MACE-MPA-0 (machine-learned potential) gives a neutral Cu vacancy (site 3 of 4) in Pt2NiCu5 (Pmmm) (32-atom cell, from the pure elements) an E<sub>f</sub> of 1.22 eV. B3PW91 predicts that Sr4N2FBr (C2/m) has a computed energy band gap of 3.06 eV. DFT (PBEsol) gives Cl substituting for O in UO2 (Fm-3m) (1 in 16) (remark: doubtful) a density of states N(E) averaged over approximately E<sub>F</sub> ± 0.4 eV of 1.526 states/eV per atom and a spin polarization P close to the Fermi level of 86.69 %. HSE06 hybrid DFT predicts that the (110) Pd<sub>8</sub>SbSe<sub>2</sub> surface (C2/m, No. 12) (7.7 Å film) has a work function φ of 4.78 eV. HSE06 hybrid DFT predicts that Al3BP3As (Pmm2) has a computed largest gap near E<sub>F</sub> of 1.336 eV and a computed E<sub>LUMO</sub> − E<sub>HOMO</sub> of 1.336 eV. HSE06 hybrid DFT predicts that the (110) VWGeSi<sub>3</sub> surface (P4mm, No. 99) (11.3 Å film) has a computed energy band gap of 0.00 eV. r2SCAN meta-GGA predicts that a substitutional vanadium impurity at the ruthenium site (site 2 of 3) in Ca<sub>2</sub>Ru<sub>3</sub>O<sub>8</sub> (P1, No. 1) (1 in 6) has a length of lattice vector a of 4.986 angstrom, a b lattice parameter of 6.049 angstrom, a lattice parameter c of 6.355 angstrom, an average bond length at the dopant site (6 nearest neighbors) of 1.945 angstrom and a change in cell volume per atom of -1.488 %. HSE06 hybrid DFT gives Bi<sub>Zr</sub> in Co<sub>2</sub>ZrSi<sub>2</sub> (I4/mmm, No. 139) (1 in 5) a density of states N(E) averaged over approximately E<sub>F</sub> ± 0.4 eV of 0.300 states/eV per atom.